Computed values

With DFT (r2SCAN), we obtain for the (110) facet of V5Cr3 (P4/mmm, #123) (6.1 Å thick) a work function of 4.9 eV.

With r2SCAN+rVV10, we obtain for a 2D slab of CaMnCl6 (C2, #5) (1 layer thick) a cleavage energy of 0.2 J/m2.

With r2SCAN+rVV10, we obtain for GeBi2Se4 (R3m, #160) an energy of formation of -0.3 eV/atom.

With DFT (r2SCAN), we obtain for an As_{Nb} center in A15 Nb3Ge (1-in-24 replacement) a substitution energy of -0.2 eV.

With r2SCAN+rVV10, we obtain for a neutral Pt vacancy (site 1 of 3) in Sn2Pt3S3Se7 (P3m1) (45-atom cell) a density of states within about 0.4 eV of the Fermi level of 0.259 states/eV per atom.

With DD-r2SCANH, we obtain for BiNO4 (Aem2, #39) a computed widest gap near the Fermi level of 5.163 eV and a computed gap between filled and empty levels of 5.163 eV.

With DFT (r2SCAN), we obtain for MgGd3AlS7 (P63) a largest spin moment on one atom of 7.004 μB.

With DFT (PBEsol), we obtain for an O_{i}⁰ center in NiCu5In2 (P4/mmm, #123) (32-site supercell, all Δμ = 0 relative to the elemental phases) a defect formation energy of -0.4 eV.